Calculated properties

| Formula | Space group | Method | Phonon-limited resistivity at 300 K along the best direction [μΩ cm] | Ratio of the highest to the lowest resistivity by direction | Phonon-limited resistivity at 77 K by Ziman's formula [μΩ cm] | Rise of the phonon-limited resistivity with temperature at 300 K [% per K] | Drude lifetime of the electrons at 300 K [fs] | Plasma energy in PBEsol [eV] |
|---|---|---|---|---|---|---|---|---|
| rhombohedral In3Se4 | R-3m, no. 166 | DFT-PBEsol | 40.99 | 4.52 | 11.81 | 0.343 | 7.6 | 3.41 |